Calculated properties

With DFT-r2SCAN, we obtain for BaS2Se (P-42_1m, #113) a V/N of 26 Å³ per atom.
Calculations on CaN2OSc2 (I4/mmm, #139) with DFT-r2SCAN yield a bulk modulus B0 of 165 GPa.